Calculated properties

| Formula | Space group | System | Method | Calculated VBM–CBM gap [eV] | lab value |
|---|---|---|---|---|---|
| CuAgGeS2Te | Cm, No. 8 | +3% biaxial strain in the (010) plane | r²SCANh | 1.06 | - |
| ferroelectric LiNbO3 | R3c | - | MN12-SX | 5.37 | band gap 4.0 eV (approximate) |